First-principles data

formula, symmetry, case, theory, remark, result
C, Fd-3m, "O on C's site, charge -2", HSE06 (partly with r2SCAN force constants) + T-matrix, "not checked against measurements; from a small supercell, whose images affect the defect strongly", resonance frequency for phonon scattering 8.2 THz
BaAg5, P6/mmm, -, r2SCAN meta-GGA, not checked against measurements, "squared Drude plasma frequency (ħω_p)² along a 14.9 eV²; cc component of the squared intraband plasma frequency, (ħω_p,cc)² 49.4 eV²"
splitting of chemisorbed MoBr2 into adsorbed MoBr and a bromine adatom on Si-terminated MoSi2(112) with the tetragonal structure, -, -, r2SCAN+rVV10//rev-vdW-DF2, this method puts whole depositions too far uphill, ΔE of reaction with adsorbates at infinite separation 0.02 eV
CoSi2, Fm-3m, Au_Si defect, r2SCAN meta-GGA, -, partial charge on gold from Bader analysis -0.55 e; magnetic moment on the Au atom 0.0 Bohr magnetons; relaxation volume 8.1 Å3; shortest Au-Co interatomic distance 2.41 Å; shortest Au-Si interatomic distance 2.72 Å
amorphous In-Ga-Zn oxide (In:Ga:Zn = 1:3:2), -, "Zn atom (bonded to 4 O; 2.93 Å from the defect) at interstitial H (charge +1; as a hydroxyl; nearest metals Ga at 2.4 Å, Zn at 2.5 Å, Zn at 2.8 Å, Zn at 2.9 Å and Zn at 2.9 Å)", HSE06 on r2SCAN geometries, such values missed their lab check; a learned potential made the glass, ⁶⁷Zn quadrupolar coupling constant C_Q -18.6 MHz
uncharged aqueous species [Cr(HO2)2(OH)(H2O)3], -, "octahedral, quartet, ligand bound by 2 O, protonated at O ×2; ligand, in any protonation state: peroxide", B3LYP-D4/C-PCM with no outer waters, -, distance from the chromium center to the ligand's closest coordinating oxygen 1.922 Å; longest bond length from Cr to the ligand's O 1.930 Å; chromium–hydroxide bond length 1.917 Å; d_min(Cr–OH2) 2.100 Å; longest Cr–O(aqua) distance 2.111 Å
c-In2O3, -, "(Zn_In + H_i) complex, charge +1, spin 1/2, on the In site with 6 O at a mean 2.19 Å, about C1 symmetry, nucleus: In with 6 O at 2.13 to 2.29 Å, 4.79 Å from the atom with the most spin", HSE06 hybrid DFT, the isotropic part lacks core polarization, ¹¹⁵In hyperfine A-tensor eigenvalue with the smallest absolute value -42.6 MHz; ¹¹⁵In A-tensor principal component (middle in magnitude) -46.9 MHz; principal ¹¹⁵In hyperfine coupling constant of largest magnitude -47.1 MHz
4H-SiC, -, W_i defect, r2SCAN meta-GGA, the spin is unsure; a lower state may be missing, μ_W in the PAW sphere at defect charge state q = +1 0.57 Bohr magnetons
P21/m AuAl(010) with one adsorbed O atom per cell, -, "160 Å² surface cell, cell with β = 92°", r2SCAN + Boltzmann transport, this method missed its lab check on pure metals; includes a change of the whole surface's reconstruction; a wider cell would probably scatter more, "drift-momentum loss fraction 1 − p on electron scattering (specular = 0) 0.414; excess resistivity × film thickness per surface, thick-film limit, mean over current directions 8.48 μΩ cm nm; resistivity increase due to surface scattering times film thickness, per surface, for thick films carrying current along [100] 10.74 μΩ cm nm; added resistivity times thickness per surface of a thick film (current perpendicular to [100]) 6.24 μΩ cm nm; σd (diffuse scattering, per defect) 29.1 Å²; rise in ρd above the clean-surface value, normalised to one defect per nm² 5.95 μΩ cm nm"
ZnInGaO4, R3m, Sn_In defect, HSE06 + a hydrogenic model with r2SCAN's band mass, the host's gap may be too narrow; this method missed its lab check, (+/0) charge transition level above the VBM 3.01 eV; (+/0) charge transition level below the CBM 0.03 eV
Si(111):H (1 H per top Si) after H → F exchange at 5.2 sites/nm², -, "recoil ejection of SiF from the surface, SiF recoiling as a unit along the outward normal, bound to the surface by 3 Si–Si bonds, its Si initially 1.62 Å below the uppermost atom, 1.15 nm² supercell at 0 K", r2SCAN meta-GGA, Bader's method divides the host's own bonds unreliably, Bader effective charge of the struck silicon atom before momentum transfer 0.67 e; average QTAIM charge of the Si atoms directly bonded to it before the impulse 0.03 e
amorphous phase of In-Ga-Zn-O with 2:1:1 cation stoichiometry, -, "O atom (neighbours Ga at 1.87 Å (which has 5 O), In at 2.21 Å (6 O), In at 2.24 Å (6 O), Zn at 2.26 Å (4 O)), non-defective cell, melt-quench realization 3, spectrum broadened by 1 eV, photon energies calibrated using the experimental ZnO peak", r2SCAN with a full core hole, such values missed their lab check; a learned potential made the glass, photon energy at which the O K-edge absorption cross section first reaches 0.25 Mb 531.93 eV; center of gravity of the O K-edge absorption from 528 to 548 eV 538.61 eV; energy position of peak 1 of 3 in the O K-edge X-ray absorption near-edge structure 534.0 eV; photon energy of O K-edge absorption peak 2 of 3 539.7 eV; energy of the 3rd of 3 peaks in the O K-edge XAS spectrum 542.6 eV
the reaction CCHO* + O* → CCO* + OH* on Mo(321), -, -, RPBE//rev-vdW-DF2, -, barrier height from the separately adsorbed reactants 1.76 eV
NbCl* + H* → Nb* + HCl* step on the Si-terminated (10-12) facet of NbSi2, -, -, rev-vdW-DF2, -, "dTS(Nb-Cl), breaking bond 4.26 Å; d(Cl–H) at the transition state for the incipient bond 1.53 Å; absolute value of the transition-state imaginary frequency, frozen slab 660 cm⁻¹; Bader charge on the adsorbate in the transition state (net) 0.33 e; ΔZPE‡ (forward) -0.10 eV"
"thermal ALD of RhAl on Al/Rh-terminated RhAl(110) from RhCl3, then AlH3(N(CH3)3)", -, "doses: 10 Pa for 2 s then 100 Pa for 10 s, with 5 s purges", a mean-field microkinetic model on rev-vdW-DF2 (worse than guessing on published processes), "this model missed its lab check; growth from the precursor alone may be false; saturation is unsure, as dense layers rebuild the surface; growth, off the film's composition, with solid C favoured; the co-reactant alone keeps depositing its own metal; growth may be false, as a reactant would probably just condense", net Al atom uptake per ALD cycle at 100 °C 17 atoms/nm²; net Rh atom uptake per ALD cycle at 100 °C 3.6 atoms/nm²
a Ga vacancy near the interface of pseudomorphic Al0.5Ga0.5N on GaN(0001), -, "6.0 Å into the Al0.5Ga0.5N from interface 2, the N face, (000-1), of GaN against Al0.5Ga0.5N, at a site bonded to 4 N", HISS, one site in one model; a nearby site is lower; a lower state of another sort isn't counted; the same calculation in HSE06 missed its lab check, thermodynamic charge transition level ε(-2/-3) referenced to the GaN valence band maximum 2.43 eV
β-Si3N4(0001) with 6.0 NH2 and 6.0 NH per nm², -, "N atom (in C7H13HfN2; bonded to 2 C and Hf; accepting an H bond from N) of the adsorbed product of the step N-Hf(C5H5)(NMe2)2* + NH3 → N-Hf(C5H5)(NH2)(NMe2)* + HNMe2 (earlier: HfCp(NMe2)3 binds at N-H and loses NMe2 as HNMe2), coverage 0.67 per nm²", HSE06 ΔSCF on r2SCAN+rVV10 geometries, not checked against measurements; the product may have lower forms, BE(N 1s) − BE(N 1s of N bound to 2 C and one Hf in gas-phase HfCp(NMe2)3) -1.13 eV
gaseous YO⁺, -, cation of: yttrium monoxide, ωB97M-V//ωB97X-D3(BJ), -, 2S+1 (ground state) 1
bare Rh(111) slab, -, "Cl atom (in ClSi; bonded to Si) of reacted SiCl2 (split into ClSi (on Rh) and Cl (on Rh)), adsorbate coverage of 1.01 per nm²", RPBE ΔSCF on r2SCAN+rVV10 geometries, not checked against measurements; other products may be lower, Cl 2p3/2 binding energy plus the adsorbate-free surface's work function minus the 2p3/2 binding energy of Cl bonded to Si in gaseous SiCl2 -2.06 eV
*CH3CH2NHCH3 → *CH3CHNHCH3 + *H over Ru(10-15), -, -, rev-vdW-DF2, this method missed its lab check, activation energy from the adsorbed reactant 0.44 eV; transition-state energy relative to the gas-phase reactant -1.33 eV
Ta(NH2)Cp(CO)3 adsorbed on N-terminated ε-TaN(10-11), -, -, rev-vdW-DF2, this method missed its lab check, "formation energy referenced to solid Ta and gas-phase CH4, H2O, NH3 and H2 5.79 eV"
amorphous SiO2 with 4.1 OH/nm², -, "band of the Si-O stretch of OH bonded to Si (mixed with the motion of the slab's own bonds; the lower in wavenumber of 2 such; one mode per cell) at the reacting site after the step O-H* + SiMe2(NMe2)2 → O-SiMe(NMe2)2* + CH4, 1.5 nm² surface cell", rev-vdW-DF2, "such values missed their lab check in r2SCAN+rVV10; one small patch, and a learned potential made the glass; the product may have lower forms", harmonic frequency 902 cm⁻¹
amorphous gallium zinc oxide with an atomic Ga:Zn ratio of 1:1, -, "O atom (bonded to 1 Ga and 3 Zn; 3.53 Å from the defect) at interstitial H (charge -1; as a hydroxyl; nearest metals Ga at 2.4 Å, Zn at 2.4 Å, Zn at 2.7 Å, Zn at 3.1 Å and Zn at 3.2 Å)", r2SCAN meta-GGA, "not checked against measurements; a learned potential made the glass; metals trap two of the electrons, and in HSE06 such forms are almost never as stable as charge +1; includes a lasting rearrangement of the glass; without the cell's charged background, about 0.2 eV higher per unit of positive charge; with the core hole its sign may differ", initial-state contribution to the O 1s binding energy shift from the average over O atoms in the defect-free film -0.49 eV; initial-state O 1s core-level binding energy shift relative to the same atom in the defect-free structure -0.12 eV
bare Ir(111) slab, -, "surface Ir atom (bonded to 9 Ir, and to W of the adsorbate; level with the adsorbate-free surface's top heavy atom; one of 3 alike) beside the adsorbed product of the step W(CO)5* → W(CO)4* + CO* (earlier: W(CO)6 dissociates at its bond to CO), adsorbate coverage of 0.98 per nm²", RPBE ΔSCF on r2SCAN+rVV10 geometries, "its lab check passed, but had no case like this; the product may have lower forms", binding energy Eb of the iridium 4f7/2 level with respect to the Fermi energy after calibration to one experimental line 60.49 eV; XPS chemical shift of Ir 4f7/2 from the substrate component -0.32 eV